## diamond cubic Si, (Ga_Si + Li_i) complex, charge 0, C3v symmetry
RPBE at r2SCAN's lattice results
Li-Ga bond distance at the defect in the 64-site cell with one k-point: 2.399 Å